Calculated properties

Crystal & Case & Method & Remark & Result \\
\hline
Hf(NH)F2* dissociation into HfF2* and NH* on the Hf/N-terminated HfN(100) surface & - & harmonic transition-state theory on RPBE//rev-vdW-DF2 & - & log10 of the forward rate constant in s⁻¹ (200 °C) -11.0; log10 of the forward rate constant in s⁻¹ (300 °C) -6.9; log10 of the forward rate constant in s⁻¹ (400 °C) -3.9; log10 of the backward rate constant in s⁻¹ (300 °C, per site at unit coverages) 6.2 \\
the reaction Si2Cl6* → SiCl2SiCl3* + Cl* on Si-terminated tetragonal MoSi2(112) precovered with 3.2 N(CH3)2 per nm² & 1.24 nm² cell & harmonic transition-state theory on optB88-vdW//rev-vdW-DF2 & the same calculation in rev-vdW-DF2 missed its lab check on clean surfaces' barriers; the barrier may be too low, as DFT didn't follow the whole path; may be too fast, as any rise to the separated fragments isn't counted & log10 of the forward rate constant in s⁻¹ (200 °C) 4.3; log10 of the forward rate constant in s⁻¹ (300 °C) 5.8; log10 of the forward rate constant in s⁻¹ (400 °C) 6.9; log10 of the reaction probability per collision from the gas (300 °C, if the layer doesn't block it) -4.4 \\
reaction MoHCp2Cl* → MoCp2Cl* + H* on Mo(110) & - & harmonic transition-state theory on RPBE//rev-vdW-DF2 & an adsorbate's ring lies on the surface, and has nearly left its metal & log10 of the forward rate constant in s⁻¹ (200 °C) 11.2; log10 of the forward rate constant in s⁻¹ (300 °C) 11.6; log10 of the forward rate constant in s⁻¹ (400 °C) 11.8; log10 of the backward rate constant in s⁻¹ (300 °C, per site at unit coverages) 11.2 \\
CO loss from Ru(CO)$_{5}$* to give Ru(CO)$_{4}$* and CO* on Ru(0001) with a pre-existing adlayer of 7.5 CO per nm² & 1.59 nm² cell & harmonic transition-state theory on RPBE//rev-vdW-DF2 & a ligand is bound by another atom than usual; an adsorbed state may be short-lived; the saddle has no imaginary mode on a rigid slab; may be too fast, as any rise to the separated fragments isn't counted & log10 of the forward rate constant in s⁻¹ (200 °C) 11.9; log10 of the forward rate constant in s⁻¹ (300 °C) 12.3; log10 of the forward rate constant in s⁻¹ (400 °C) 12.5 \\